Q: What does MS1 give for Sr₂PbSnO (strontium lead tin oxide) (P4/mmm, #123)?
A: The formation energy per atom is -1.22 eV per atom.

Q: What does r2SCAN give for ZrWTi₃C₅ (zirconium tungsten titanium carbide) (R3m, #160)?
A: The formation energy per atom is -0.82 eV per atom.

Task: estimate the PBEsol result for K₂PbCd₂Te₄ (potassium lead cadmium telluride) (C2/m, #12).
Answer: formation energy per atom -0.62 eV per atom

Task: estimate the SCAN result for MnTiSb₂ (manganese titanium antimonide) (P-3m1, #164) (remark: doubtful: it includes the strain energy of another functional's geometry).
Answer: formation energy per atom -0.38 eV per atom

Q: What does SG4 give for intermetallic Ti₄Pt₅Al (P4/mmm, #123) (remark: doubtful: it includes the strain energy of another functional's geometry)?
A: The formation energy per atom is -0.94 eV per atom.

Q: What does r2SCAN give for MgCd7SeTe7 (Pmm2)?
A: The formation energy per atom is -0.65 eV per atom.

Task: estimate the vdW-DF3-opt2 result for intermetallic Sc₃Au₂Zn₂In₂ (Cm, #8).
Answer: formation energy per atom -0.54 eV per atom

Task: estimate the PET-MAD-S 1.6 (machine-learned potential) result for Cu2HgGeSe2Te2 (P1).
Answer: formation energy per atom -0.21 eV per atom